Compound  System  Functional  Remark  Elastic stiffness C44 [GPa]  Elastic stiffness C55 [GPa]  Elastic stiffness C66 [GPa]
polar o-HfO2 co-doped on the cation sublattice with Sc (6.25%) and Nb (6.25%)  σ = 0, Hf28Sc2Nb2O64 SQS (one configuration), monodomain, direction 1 = longest axis, direction 3 = +P defined from the fluorite structure  DFT-LDA  not checked against measurements  94  99  141
polar orthorhombic (Pca21) ZrO2 with Sc on 12.5% of the cation sites and compensating vacancies on 3.12% of the O sites  stress-free, one quasi-random Zr28Sc4O62 cell, single domain, axis 1 the long one and 3 along the polarization as counted from fluorite  r2SCAN meta-GGA  not checked against measurements; the polar phase is strongly distorted  64  53  83
polar orthorhombic (Pca21) Hf0.5Zr0.5O2 with Ca on 9.38% of the cation sites and compensating vacancies on 4.69% of the O sites  σ = 0, Zr15Hf14Ca3O61 SQS (one configuration), monodomain, direction 1 = longest axis, direction 3 = +P defined from the fluorite structure  r²SCAN+rVV10  not checked against measurements; a more distorted form of the stress-free polar phase is lower  65  49  77
polar orthorhombic (Pca21) HfO2 with Y on 6.25% of the cation sites and compensating vacancies on 1.56% of the O sites  one Hf30Y2O63 quasi-random supercell as a single-domain (111) film, equibiaxial strain of +3%, Voigt axes set with 1 on the long axis and 3 on the polarization vector counted from the fluorite structure  DFT-LDA  not checked against measurements  77  46  89
polar o-HfO2 with 25% of the cations replaced by Zr  σ = 0, Hf24Zr8O64 SQS (one configuration), monodomain, direction 1 = longest axis, direction 3 = +P defined from the fluorite structure  DFT (PBEsol)  not checked against measurements  89  91  131
polar orthorhombic (Pca21) ZrO2 with Mg on 3.12% of the cation sites and compensating vacancies on 1.56% of the O sites  (111) film at -2% biaxial strain, one quasi-random Zr31MgO63 cell, single domain, axis 1 the long one and 3 along the polarization as counted from fluorite  r²SCAN+rVV10  not checked against measurements  84  89  123
polar orthorhombic (Pca21) HfO2 with Y on 3.12% of the cation sites and Nb on 3.12% of the cation sites  stress-free, one quasi-random Hf30YNbO64 cell, single domain, axis 1 the long one and 3 along the polarization as counted from fluorite  r²SCAN+rVV10  not checked against measurements  97  97  139
polar orthorhombic (Pca21) HfO2 with Ca on 3.12% of the cation sites and compensating vacancies on 1.56% of the O sites  one Hf31CaO63 quasi-random supercell as a single-domain (111) film, equibiaxial strain of +1%, Voigt axes set with 1 on the long axis and 3 on the polarization vector counted from the fluorite structure  r²SCAN+rVV10  not checked against measurements  90  83  120
polar orthorhombic (Pca21) Hf0.5Zr0.5O2 with Gd on 6.25% of the cation sites and compensating vacancies on 1.56% of the O sites  one Hf15Zr15Gd2O63 quasi-random supercell as a single-domain (001) film, equibiaxial strain of -1%, Voigt axes set with 1 on the long axis and 3 on the polarization vector counted from the fluorite structure  DFT (PBEsol)  not checked against measurements  82  81  119
polar Pca2₁ ZrO2 with cation-site La and anion-site F fractions of 12.5% and 6.25% respectively  σ = 0, Zr28La4O60F4 SQS (one configuration), monodomain, direction 1 = longest axis, direction 3 = +P defined from the fluorite structure  DFT (PBEsol)  not checked against measurements  73  68  90
polar orthorhombic (Pca21) Hf0.5Zr0.5O2 with Sc on 6.25% of the cation sites and compensating vacancies on 1.56% of the O sites  (111) film at +2% biaxial strain, one quasi-random Hf15Zr15Sc2O63 cell, single domain, axis 1 the long one and 3 along the polarization as counted from fluorite  DFT (PBEsol)  not checked against measurements  72  60  97
polar o-HfO2 co-doped on the cation sublattice with Al (6.25%) and Ta (6.25%)  one Hf28Al2Ta2O64 quasi-random supercell as a single-domain (001) film, equibiaxial strain of -2%, Voigt axes set with 1 on the long axis and 3 on the polarization vector counted from the fluorite structure  DFT (PBEsol)  not checked against measurements  90  93  119
polar orthorhombic (Pca21) Hf0.5Zr0.5O2 with Ti on 6.25% of the cation sites  (001) film at 0% biaxial strain, one quasi-random Hf15Zr15Ti2O64 cell, single domain, axis 1 the long one and 3 along the polarization as counted from fluorite  r²SCAN+rVV10  not checked against measurements  90  85  129
polar orthorhombic (Pca21) HfO2 with Cd on 6.25% of the cation sites and compensating vacancies on 3.12% of the O sites  σ = 0, Hf30Cd2O62 SQS (one configuration), monodomain, direction 1 = longest axis, direction 3 = +P defined from the fluorite structure  r2SCAN meta-GGA  not checked against measurements  85  79  113
Hf0.5Zr0.5O2 (polar orthorhombic, Pca2_1) co-doped with Gd on 3.12% and Sc on 3.12% of cation sites, with charge-compensating vacancies on 1.56% of the O sublattice  σ = 0, Hf15Zr15GdScO63 SQS (one configuration), monodomain, direction 1 = longest axis, direction 3 = +P defined from the fluorite structure  r2SCAN meta-GGA  not checked against measurements  85  78  114
polar orthorhombic (Pca21) ZrO2 with Ga on 6.25% of the cation sites and compensating vacancies on 1.56% of the O sites  (001) film at +2% biaxial strain, one quasi-random Zr30Ga2O63 cell, single domain, axis 1 the long one and 3 along the polarization as counted from fluorite  r2SCAN meta-GGA  not checked against measurements; the polar phase is strongly distorted  67  27  67
polar orthorhombic (Pca21) Hf0.5Zr0.5O2 with Sr on 6.25% of the cation sites and compensating vacancies on 3.12% of the O sites  one Hf15Zr15Sr2O62 quasi-random supercell as a single-domain (111) film, equibiaxial strain of -2%, Voigt axes set with 1 on the long axis and 3 on the polarization vector counted from the fluorite structure  r²SCAN+rVV10  not checked against measurements  82  78  98
polar orthorhombic (Pca21) HfO2 with Co on 6.25% of the cation sites and compensating vacancies on 3.12% of the O sites  σ = 0, Hf30Co2O62 SQS (one configuration), monodomain, direction 1 = longest axis, direction 3 = +P defined from the fluorite structure  HSE06 hybrid DFT  not checked against measurements  85  73  112
polar orthorhombic (Pca21) HfO2 with Sc on 6.25% of the cation sites and compensating vacancies on 1.56% of the O sites  one Hf30Sc2O63 quasi-random supercell as a single-domain (001) film, equibiaxial strain of -1%, Voigt axes set with 1 on the long axis and 3 on the polarization vector counted from the fluorite structure  DFT-LDA  not checked against measurements  90  99  139